{"compound": "Sc2CuGa3", "space_group": "#156", "method": "PET-OMAD-S (machine-learned potential)", "minimum optical phonon frequency ω_min at the Γ point (imaginary modes negative) [cm-1]": 120.1}
{"compound": "Zr2CuAl", "space_group": "#123", "method": "SevenNet-l3i5 (machine-learned potential)", "elastic tensor component C44 [GPa]": 52.82, "ν_VRH": 0.364, "polycrystalline longitudinal sound velocity [km s⁻¹]": 4.859, "isotropic aggregate VS [km s⁻¹]": 2.244, "Debye temperature from elastic constants [K]": 284.5}